rhodium vanadate (P-421m) by DFT-r2SCAN => heat of formation -1.85 eV atom⁻¹
HgPdMo3Ta (P2/m) by DFT-r2SCAN => heat of formation -0.03 eV atom⁻¹
RuTiLa2O6 (110) surface (P21/c) by DFT-r2SCAN => surface energy γ 1.64 J/m²
LaSiN2 (Cmce) by DFT-r2SCAN => crystal density 5.92 g/cm^3, energy above the lowest-energy combination of other phases 259 meV/atom, E_coh 5.79 eV atom⁻¹, total DOS at the Fermi energy 0.17 per eV per atom
AlCo5Zr2B2 (310) surface (P4/mbm) by DFT-r2SCAN => surface energy γ 2.82 J/m²
Rh5KP3 (P4/nmm) by DFT-r2SCAN => volume 18.2 Å³/atom
Cu2HfSi2 (Cmcm) by DFT-r2SCAN => G-modulus 86 GPa, Young's modulus 216 GPa
ThHf2O6 (C2/c) by DFT-HSE06 (remark: without LO-TO splitting) => maximum zone-center phonon frequency (no LO-TO splitting) 765 1/cm